A B-site vacancy in BO$_9$Tb$_3$W (P6$_3$, hexagonal) was studied in r2SCAN with HSE06 band edges (remark: further charges may be stable; 4f levels left out), where its (+3/+2) defect level above the top of the valence band equals 0.82 eV, its (+3/+2) defect level below the bottom of the conduction band equals 4.04 eV, its (+2/+1) defect level above the top of the valence band equals 1.20 eV, its (+2/+1) defect level below the bottom of the conduction band equals 3.66 eV, its (+1/−1) defect level above the top of the valence band equals 2.35 eV and its (+1/−1) defect level below the bottom of the conduction band equals 2.52 eV.

Within r2SCAN, a neutral O-site vacancy in pyrochlore gadolinium stannate (48f site at (0.41, 0.12, 0.12), O-rich conditions) is found to have an E$_f$ of 4.4 eV.

Within r2SCAN with HSE06 band edges, Hf incorporated on the La sublattice in La$_4$O$_{12}$Zr$_3$ (P1, triclinic) (site 1a: 0.56 0.09 0.26) is found to have a ZPL energy for hole capture by the 0 charge state of 4.58 eV, a structural relaxation energy after a defect of charge 0 captures a hole of 0.93 eV, a mean energy of the phonons coupled to hole capture by a centre of charge 0 of 49 meV, a lower bound to the Huang-Rhys S factor for hole capture at a centre in charge state 0 of 19.2, a classical barrier for nonradiative hole capture in charge state 0 of 3.55 eV and an emission peak energy for radiative hole capture in charge state 0 of 3.64 eV.

the AlAuMg$_2$Se$_4$(0 0 1) surface (I$\bar{4}$2m, tetragonal) (outermost layer a half-occupied layer of Mg, subsurface 2 Se, from the bulk band edges) was studied in HSE06, where its EA equals 4.8 eV.

the Ca$_5$GeSe$_6$(1 1 1) surface (C2/m, monoclinic) (outermost layer Ca$_2$Se$_2$, subsurface CaGeSe$_2$, from the bulk band edges) was studied in HSE06, where its ionization potential (IP) equals 5.0 eV.

The (1 0 1) surface of dreyerite (bismuth vanadate) (outermost layer Bi, subsurface 2 O, from the bulk band edges) was studied in HSE06, where its EA equals 2.8 eV.

Within r2SCAN+U, the Ca$_2$GaMoO$_6$(0 0 1) surface (P2$_1$/c, monoclinic) (outermost layer 2 O, subsurface GaMo, from the bulk band edges) is found to have an EA of 4.0 eV.

P incorporated on the Si sublattice in anorthite (CAS2) (P$\bar{1}$, triclinic) (atomic position 2i: 0.48, 0.75, 0.95) was studied in r2SCAN with HSE06 band edges, where its no. of unpaired e⁻ (charge +1) equals 0.00, its no. of unpaired e⁻ (charge 0) equals 1 and its no. of unpaired e⁻ (charge -1) equals 0.00.